DFT results

Nb8Te3Se [I4mm, #107]
functional: HISS
remark: doubtful: it includes the strain energy of another functional's geometry
enthalpy of mixing ΔH_mix from the P4/nmm end members Nb2Se and Nb2Te: 1.420 meV per atom